Compound; Symmetry; Theory; Result; experiment
rhombohedral B2V; No. 166; PBEsol; bulk modulus 252 GPa; B2V (P6/mmm): bulk modulus = 322 GPa
orthorhombic Fe6Ge2Ni3Si; No. 44; MS1; calculated bandgap energy 0.00 eV; -